Simulation summary

Calculations on a S-on-Se substitution (S_Se) in HgLiFrSe₂ (I4̄m2) (1/10 substitution) with HSE06 (remark: doubtful: it includes the strain energy of another functional's geometry) yield a substitution energy of 0.15 eV. Calculations on a (110) slab of Sn₄Au (I4₁/a) (6.6 Å thick film) with GGA-PBEsol yield a calculated band gap E_g of 0.00 eV. With r²SCAN, we obtain for a (110) slab of CuTiZr₂ (P4/mmm) (4.3 Å thick film) a mean density of states in a window of roughly ±0.2 eV centred on E_F of 0.961 states/eV per atom. Calculations on Co₂Fe₄Ti₇ (C2/m) with SevenNet-0 (machine-learned potential) yield a transverse elastic wave velocity in the polycrystal of 2.185 km s⁻¹ and a Debye temperature Θ_D from the average sound velocity of 309.5 K. With BLYP, we obtain for a (101) slab of RuV₈ (I4/mmm) (11.2 Å thick film) an electron work function of 2.94 eV. With GGA-PBEsol, we obtain for a neutral Mo vacancy (site 3 of 4) in W11Mo5 (Pm) (32-atom cell, W-rich) an E_form of 3.39 eV. Calculations on an As-on-Si substitution (As_Si) (next to 4 Hf, 2 Si and 3 Zr) in ordered Hf₀.₅Zr₀.₅Si (Amm2) (1/12 substitution) with r²SCAN yield a length of lattice vector a of 3.771 angstrom, a b of 3.730 angstrom, a lattice constant c of 9.846 angstrom, an average of the 9 shortest interatomic distances from the doping site of 2.731 angstrom and a change in average atomic volume of 0.553 %. With SevenNet-0 (machine-learned potential), we obtain for La3B2N4 (Immm) a cell volume per atom of 14.3 Å^3/atom. Calculations on Sn substituting for Sb in NiAs-type CoSb (P63/mmc) (1 in 16) with HSE06 yield a mean density of states in a window of roughly ±0.4 eV centred on E_F of 0.459 states/eV per atom. Calculations on a W-on-Zr substitution (W_Zr) (16-fold site) in CuZr₄N₂ (P2₁/m) (1/16 substitution) with GGA-PBEsol yield a mean density of states in a window of roughly ±0.4 eV centred on E_F of 0.459 states/eV per atom. Calculations on FeLuNO (P4/mmm) with HSE06 yield a largest atomic spin magnetic moment of 3.653 Bohr magnetons. With PET-MAD-S 1.6+D3(BJ) (machine-learned potential), we obtain for ordered In₀.₅Ga₀.₅VO₄ (P2) a ΔH_mix relative to InVO₄ (P2/c) and GaVO₄ (P2/c) of 13.90 meV per atom. Calculations on a Ru-on-In substitution (Ru_In) in B2 InPd (1/16 substitution) with GGA-PBEsol yield a mean density of states in a window of roughly ±0.4 eV centred on E_F of 0.447 states/eV per atom. Calculations on a (101̄0) slab of InMgCa (P6̄2m) (20.7 Å thick film) with r²SCAN yield an electron work function of 3.15 eV. With LDA, we obtain for Mn₁₂La (I4/mmm) a mean density of states in a window of roughly ±0.4 eV centred on E_F of 1.831 states/eV per atom, a spin polarization near the Fermi level of 20.58 % and a largest atomic spin magnetic moment of 1.251 Bohr magnetons. With r²SCAN, we obtain for Pb₆AgZnLa₁₀ (P3̄1m) a cell volume per atom of 32.6 Å^3/atom.